In$_2$WN$_4$ (Pmn2$_1$), ISPIN = 1 by r2SCAN => E$_f$ -0.15 eV per atom
ZrGe$_7$ (Cmcm) by r2SCAN (remark: the magnetic order is undecided) => maximum on-site magnetic moment 0.15 Bohr magnetons, μ$_{0M}$ 0.00 T, unsigned degree of spin polarisation at E$_F$ 0.00 %, magnetic energy difference ΔE = E$_{other}$ − E$_{FM}$ (lowest-energy other order) -3.1 meV per magnetic atom
Sc2Zr3O4N2I4 (P-3m1) by r2SCAN+rVV10 => E$_f$ -2.49 eV per atom
HfZr4C4 (C2/m) by r2SCAN => V/N 14.4 Å^3/atom
AgPdNbO$_4$ (Ama2) by r2SCAN => magnetic moment 0.00 μB/atom
Sr2Ge2Si (Cmcm) by r2SCAN => V/N 25.9 Å^3/atom
NiPd$_2$O$_3$ (Pmna) by r2SCAN+U => theoretical E$_{gap}$ 0.09 eV
Mg$_2$IrO$_4$ (Cmmm) by r2SCAN => theoretical E$_{gap}$ 0.24 eV
Ti9Fe2Ru18B8 (P4/mbm) by r2SCAN => modulus of rigidity 137 GPa, elastic modulus (E) 350 GPa
scandium fluoride (P222$_1$) by r2SCAN => E$_f$ -4.21 eV per atom; vs measured: ScF3 (Pm-3m): formation enthalpy -1658 kJ/mol (298 K)
CuMgFeO4 (Imma) by r2SCAN+U => maximum on-site magnetic moment 4.02 Bohr magnetons, μ$_{0M}$ 0.00 T, magnetic energy difference ΔE = E$_{other}$ − E$_{FM}$ (lowest-energy other order) -4 meV per magnetic atom
K2Hg(TeO3)2 (P-1), (100) surface by r2SCAN => surface energy per unit area 0.15 J/m²
Nb2O5 (C2221) by r2SCAN+rVV10 => theoretical E$_{gap}$ 2.65 eV; vs measured: Nb2O5 (phase not stated): band gap 3.4 eV (approximate)
WGa (I4/mmm) by r2SCAN => E$_f$ 0.07 eV per atom
Nb$_3$Mo$_9$Mn$_8$C$_4$ (R32) by r2SCAN => V/N 13.7 Å^3/atom
ZrAsF (P2) by r2SCAN+rVV10 => density ρ 6.06 g/cm3, energy relative to competing phases 96 meV per atom, crystal binding energy relative to isolated atoms 5.62 eV per atom, density of states at the Fermi level 0.18 per eV per atom
ZrMnFe (P$\bar{4}$m2) by PBEsol+DMFT at 600 K with a fixed double counting, paramagnetic => charge gap of the paramagnetic DMFT solution 0.0 eV, m*/m$_{DFT}$ from DMFT 2.70, Sommerfeld parameter γ per f.u. in dynamical mean-field theory (DMFT) 38.9 mJ/(mol K²), instantaneous local moment (DFT+DMFT) 2.61 Bohr magnetons, long-lived local magnetic moment (DMFT) 1.70 Bohr magnetons
BaSrHfTiO$_6$ (F$\bar{4}$3m) by r2SCAN => density ρ 6.86 g/cm3, energy relative to competing phases 31 meV per atom, crystal binding energy relative to isolated atoms 6.72 eV per atom
LaRuF$_7$ (P2$_1$/c) by r2SCAN+rVV10 => V/N 13.3 Å^3/atom
Ga3O2N (Pmma) by r2SCAN => magnetic moment 0.00 μB/atom
NaAlTe2 (P3121) by r2SCAN => E$_f$ -0.78 eV per atom
ScZr$_8$Co$_9$Ni$_3$Sn$_9$ (P31m) by r2SCAN => incompressibility 127 GPa
cuprous ferrite (Pmc2$_1$) by HSE06 => theoretical E$_{gap}$ 1.81 eV; vs measured: CuFeO2 (delafossite, R-3m): band gap 1.5 eV (indirect, approximate)
NiCuSi$_2$ (P$\bar{4}$m2), ISPIN = 1 by r2SCAN => V/N 12.6 Å^3/atom
NiOs$_2$O$_6$ (R3) by r2SCAN+U => modulus of rigidity 101 GPa, elastic modulus (E) 256 GPa
Cu2ZnAs2 (C2) by r2SCAN+rVV10 => E$_f$ -0.06 eV per atom
antiperovskite Ca$_3$SnO (Pm$\bar{3}$m) by r2SCAN => magnetic moment 0.00 μB/atom
BaAgZnO$_3$ (Amm2) by r2SCAN => E$_f$ -1.57 eV per atom
Mg3Fe2PdO4(BO3)2 (Pbam) by r2SCAN+U => modulus of rigidity 79 GPa, elastic modulus (E) 204 GPa
MoAl4C3 (P-3m1) by r2SCAN => density ρ 4.05 g/cm3, energy relative to competing phases 96 meV per atom, crystal binding energy relative to isolated atoms 5.49 eV per atom, density of states at the Fermi level 0.17 per eV per atom
AgMo(PO$_4$)F$_2$ (Cmcm) by r2SCAN+rVV10 => V/N 14.4 Å^3/atom
LaScSiO$_5$ (P$\bar{1}$) by r2SCAN => density ρ 4.69 g/cm3, crystal binding energy relative to isolated atoms 6.93 eV per atom